{"compound": "reaction RhCp(CO)2* → RhCp(CO)* + CO* on Rh(211)", "method": "harmonic transition-state theory on RPBE//rev-vdW-DF2", "remark": "a bond is so stretched that an adsorbate may be little more than its pieces; a lower path, on which other bonds change too, may exist; the barrier may be far too high, as the path may not begin at the reactant's lowest pose; it probably has a faster way to split", "log10 of the forward rate constant in s⁻¹ (200 °C)": 3.2, "log10 of the forward rate constant in s⁻¹ (300 °C)": 4.8, "log10 of the forward rate constant in s⁻¹ (400 °C)": 6.0}
{"compound": "RuO2* → RuO* + O* on Ru(0001) already carrying 3.9 × 10¹⁴ CO/cm²", "system": "surface cell area 1.02 nm²", "method": "harmonic transition-state theory on optB88-vdW//rev-vdW-DF2", "remark": "the same calculation in rev-vdW-DF2 missed its lab check on clean surfaces' barriers", "log10 of the forward rate constant in s⁻¹ (200 °C)": 7.3, "log10 of the forward rate constant in s⁻¹ (300 °C)": 8.3, "log10 of the forward rate constant in s⁻¹ (400 °C)": 8.9, "log10 of the backward rate constant in s⁻¹ (300 °C, per site at unit coverages)": 4.9}
{"compound": "reaction acac* → CH3CCHC(CH3)O* + O* on Al-terminated RuAl(100)", "system": "acac: acetylacetonate", "method": "harmonic transition-state theory on r2SCAN+rVV10//rev-vdW-DF2", "remark": "the same calculation in rev-vdW-DF2 missed its lab check on barriers", "log10 of the forward rate constant in s⁻¹ (200 °C)": 6.5, "log10 of the forward rate constant in s⁻¹ (300 °C)": 7.7, "log10 of the forward rate constant in s⁻¹ (400 °C)": 8.6, "log10 of the backward rate constant in s⁻¹ (300 °C, per site at unit coverages)": 7.2}
{"compound": "the reaction CH3CHOH* → CH2CHOH* + H* on Mo(110)", "method": "harmonic transition-state theory on RPBE//rev-vdW-DF2", "log10 of the forward rate constant in s⁻¹ (200 °C)": 8.8, "log10 of the forward rate constant in s⁻¹ (300 °C)": 9.5, "log10 of the forward rate constant in s⁻¹ (400 °C)": 10.0, "log10 of the backward rate constant in s⁻¹ (300 °C, per site at unit coverages)": 5.7}
{"compound": "the reaction WCl5* + SiI3* → WCl4* + SiClI3* on Si-terminated tetragonal WSi2(112)", "method": "harmonic transition-state theory on r2SCAN+rVV10//rev-vdW-DF2", "remark": "the same calculation in rev-vdW-DF2 missed its lab check on barriers; a much lower path may exist; a reactant or product has no intact minimum; further bonds break past the saddle", "log10 of the forward rate constant in s⁻¹ (200 °C, per site at unit coverages)": -2.3, "log10 of the forward rate constant in s⁻¹ (300 °C, per site at unit coverages)": 0.3, "log10 of the forward rate constant in s⁻¹ (400 °C, per site at unit coverages)": 2.2}
{"compound": "reaction HBr* + O* → OH* + Br* on Si-terminated hexagonal MoSi2(10-11)", "method": "harmonic transition-state theory on RPBE//rev-vdW-DF2", "log10 of the forward rate constant in s⁻¹ (200 °C, per site at unit coverages)": 10.1, "log10 of the forward rate constant in s⁻¹ (300 °C, per site at unit coverages)": 10.4, "log10 of the forward rate constant in s⁻¹ (400 °C, per site at unit coverages)": 10.7}
{"compound": "Al(CH2CHCH2)(CH3)(a) → Al(CH2CHCH2)(a) + CH3(a), IrAl(110), Al/Ir termination", "method": "harmonic transition-state theory on optB88-vdW//rev-vdW-DF2", "remark": "the same calculation in rev-vdW-DF2 missed its lab check on barriers; the saddle has no imaginary mode on a rigid slab", "log10 of the forward rate constant in s⁻¹ (200 °C)": 2.5, "log10 of the forward rate constant in s⁻¹ (300 °C)": 4.2, "log10 of the forward rate constant in s⁻¹ (400 °C)": 5.5, "log10 of the backward rate constant in s⁻¹ (300 °C, per site at unit coverages)": 8.4}
{"compound": "splitting of chemisorbed Ti(CH3)2 into adsorbed Ti(CH2)(CH3) and a hydrogen adatom on Si-terminated C54-type TiSi2(111)", "method": "harmonic transition-state theory on rev-vdW-DF2", "remark": "this method missed its lab check on barriers", "log10 of the forward rate constant in s⁻¹ (200 °C)": 3.3, "log10 of the forward rate constant in s⁻¹ (300 °C)": 4.7, "log10 of the forward rate constant in s⁻¹ (400 °C)": 5.7, "log10 of the backward rate constant in s⁻¹ (300 °C, per site at unit coverages)": 4.3}